Simulation summary

Compound	Space group	Functional	Drude plasma energy (maximum over directions) [eV]	Plasma frequency anisotropy ω_p,max/ω_p,mid
C1 Co1 Lu1	#131	r²SCAN+rVV10	2.89	1.0
Bi1 Pd1	#194	r²SCAN+rVV10	7.37	1.0
Mo1 Tc1 Te2	#6	r²SCAN+rVV10	2.63	4.0
LiCaGe2	Pnma	r²SCAN+rVV10	3.79	1.7
Ag1 Hg1 Y1	#47	r²SCAN+rVV10	4.83	1.3
Br2 La2 Si1	#12	r²SCAN+rVV10	3.36	5.2
B2 Ir3 Th1	#191	r²SCAN+rVV10	7.49	2.6
H3 K2 Pd1	#63	r²SCAN+rVV10	3.44	1.3
As2 Na1 Ni2	#148	r²SCAN+rVV10	5.37	6.5
LiBa3N	P63/mmc	r²SCAN+rVV10	2.70	1.0
Ag1 Y1	#63	r²SCAN+rVV10	3.71	1.0
Ba3 Ge3 I2	#12	r²SCAN+rVV10	2.54	1.4